First-principles data

compound; space group; system; functional; shortest W–C bond length, q = +2 [Å]; W displacement from the ideal lattice site, charge state +2 [Å]; shortest W–C bond length, q = +1 [Å]; W displacement from the ideal lattice site, charge state +1 [Å]; shortest W–C bond length, q = 0 [Å]; W displacement from the ideal lattice site, charge state 0 [Å]
4H-SiC; P6_3mc, No. 186; tungsten substituting for silicon, on the 2a site with 4 C neighbours at a mean 1.88 Å; DD-RSH-CAM; 1.94; 0.04; 1.98; 0.07; 2.02; 0.12